{"compound": "Cl at the asymmetric 61.9° grain boundary (1 -5 5)/(-7 -1 1) (Σ17) in fluorite CoSi2", "system": "lowest arrangement found, 3.96 solute atoms per nm²", "method": "r2SCAN meta-GGA", "remark": "not checked against measurements; the solute changed the boundary's structure; a lower structure may exist", "segregation energy averaged over the solute atoms (from the most favourable site in bulk CoSi2, negative for binding) [eV]": -4.96}